amorphous As2Se3, reaction As-Se + H2 → As-H + H-Se of one molecule with one As-Se bond, at one 2.44 Å bond picked for a low transition state, with the attacked As bonded to 3 Se, and the leaving Se to 2 As at an angle of 84° to the bond, in the product by r2SCAN+rVV10 (remark: a learned potential made the glass) -> Bader charge on the attacked As atom 0.61 e, partial charge (Bader) on the leaving Se -0.14 e, AIM charge on the attacking hydrogen atom from the reactant molecule -0.21 e, Bader charge of the transferred hydrogen -0.02 e
surface obtained by adding 13.5 F atoms per nm² to pristine Si(100) with tilted dimers in p(2×2) order, one impact of a neutral 25 eV Ar atom, incident along the normal, aimed at a point 0.1 Å from the highest atom, which is F, on a line that passes 0.10 Å from F 1.0 Å above the top and 1.01 Å from Si 0.2 Å below the top, slab at 0 K, depths below the host's highest atom, negative above it by r2SCAN molecular dynamics (remark: one trajectory, not a mean) -> nearest-neighbor distance d$_{NN}$ of the projectile at 97.8 fs 2.56 Å, nearest-neighbor distance d$_{NN}$ of the projectile at 176.2 fs 2.76 Å, nearest-neighbor distance d$_{NN}$ of the projectile at 251.2 fs 2.94 Å, nearest-neighbor distance d$_{NN}$ of the projectile at 281.2 fs 3.11 Å, nearest-neighbor distance d$_{NN}$ of the projectile at 341.2 fs 4.04 Å
a-In–Ga–Zn–O with cation ratio In:Ga:Zn = 2:1:3, In atom (bonded to 6 O; 2.68 Å from the defect) at interstitial H (charge +1; as a hydroxyl; nearest metals In at 2.7 Å, In at 2.8 Å, Zn at 2.8 Å, Zn at 2.8 Å and Ga at 3.1 Å) by HSE06 on r2SCAN geometries (remark: such values missed their lab check, which had only other elements; a learned potential made the glass; includes a lasting rearrangement of the glass) -> ¹¹⁵In NQCC (C_Q) 78 MHz
trigonal Cu$_2$Al$_3$ (P$\bar{3}$m1, No. 164), freestanding [0001]-oriented nanowire, 0.86 nm in diameter,, periodic Al$_{12}$Cu$_8$ cell of 20 atoms, current parallel to the wire, at 300 K by RPBE on rescaled r2SCAN geometries (remark: not checked against measurements; very sensitive to the Fermi level) -> ballistic conductance 2.41 G₀, Sharvin conductance per unit cross section G$_{Sh}$/A 0.309 ×10¹⁵ S/m², ratio of ballistic conductance per cross-sectional area to that of the bulk 0.504, σ/σ$_{bulk}$ in the constant relaxation time approximation with τ = τ$_{bulk}$ 0.332
θ-Al$_2$O$_3$, complex of the Al vacancy and Hf at the Al position, charge +1, spin 3/2, on the Al site with 4 O at a mean 1.77 Å and the Al site with 4 O at a mean 1.77 Å, about Cs symmetry, nucleus: O with 2 Al at 1.80 to 1.89 Å, with the most spin, mean of 2 alike by HSE06 (remark: the ground state is unsure) -> smallest-magnitude principal value of the ¹⁷O hyperfine tensor 24.9 MHz, principal component of A(¹⁷O) with the second-largest magnitude 25.0 MHz, largest-magnitude principal value of the ¹⁷O hyperfine tensor -102 MHz, core correction A$_{1c}$ to the ¹⁷O Fermi-contact hyperfine coupling 35.6 MHz
the aqueous cleavage of the W-O bond of WO2(OH)-OWO2OH (a cluster model of WO3) by water, 4 further explicit waters, in pure water, hydrolysis by ωB97M-V/SMD//B3LYP-D4 (remark: this method missed its lab check; the change with temperature is unreliable; the metal has fewer neighbors than in many solids, so may react far more easily than its film; the metal may hold too few waters; ωB97M-V's barriers on metals are below measured ones; forms with a further bridge, which can be much lower, were left out) -> effective activation Gibbs energy at 80 °C (maximum rise above the lowest preceding minimum, reactants included) 43.4 kJ/mol, log10 of the Eyring rate constant per bond (s⁻¹) in pure water at 80 °C 6.4, effective activation Gibbs energy at 160 °C (maximum rise above the lowest preceding minimum, reactants included) 44.2 kJ/mol, log10 of the Eyring rate constant per bond (s⁻¹) in pure water at 160 °C 7.6
hydroxylated monoclinic HfO2(-111), with 2.3 terminal OH and 2.3 bridging OH per nm², surface O atom (bonded to Hf, and to V of the adsorbate; 0.1 Å above the adsorbate-free surface's top heavy atom) beside the adsorbed product of the step O-H* + VOCl3 → O-VOCl2* + HCl, coverage 0.76 per nm² by r2SCAN on r2SCAN+rVV10 geometries (remark: the product may have lower forms) -> ground-state Bader charge of O -0.99 e, q$_{Bader}$(O) with the core hole (hole charge included) -0.66 e
amorphous HfOF$_2$, reaction Hf* + 4 F* + NH3(g) → Hf vacancy + HfF4(NH3)(g) at a top Hf atom (originally bonded to 6 F), simulation cell with a 1.39 nm² cross-section parallel to the surface by r2SCAN+rVV10 (remark: not checked against measurements; one site of one small amorphous model) -> overall reaction energy per atom removed 1.83 eV
bcc Mo Σ3(111)[1$\bar{1}$0] STGB (interstitial O at the boundary), 0 K tensile test normal to the GB at fixed cross section, one O solute per 0.17 nm² of GB, bicrystal model with 30 sites, 4.5 Å smallest width and 14 Å GB spacing, elongation relative to the clean bicrystal, tension positive by r²SCAN (remark: not fully relaxed) -> normal stress under 15% tensile strain 11.8 GPa, normal stress under 18% tensile strain 10.8 GPa
amorphous oxide of Ga and Zn in the atomic ratio 5:1, O atom (bonded to 2 Ga and 1 Zn; 2.80 Å from the defect) (the higher in coupling of 2 such) at interstitial H (charge -1; as H on metal; nearest metals Zn at 1.6 Å, Ga at 1.8 Å, Ga at 2.7 Å, Ga at 2.8 Å and Ga at 2.8 Å) by r²SCAN (remark: such values missed their lab check; a learned potential made the glass; usually not the lowest form at this charge) -> ¹⁷O quadrupole coupling constant (C_Q) 5.27 MHz, η$_Q$ 0.77
cubic W (Im$\bar{3}$m, No. 229), randomly distributed Nb_W substitutional defects, 12.0 for every 100 atomic sites of the perfect crystal by PBEsol -> typical spacing from one niobium atom to the closest other niobium atom 2.96 Å, typical interatomic distance from niobium to the closest tungsten atom 2.73 Å, typical spacing from one tungsten atom to the closest other tungsten atom 2.71 Å
amorphous oxide of In and Ga in the atomic ratio 1:2, O atom (bonded to 2 In and 1 Ga at 1.84 to 2.13 Å) (the lower in coupling of 2 such), defect-free quenched configuration #8 by r²SCAN (remark: such values missed their lab check; a learned potential made the glass) -> ¹⁷O quadrupole coupling constant (C_Q) 5.51 MHz, η$_Q$ 0.18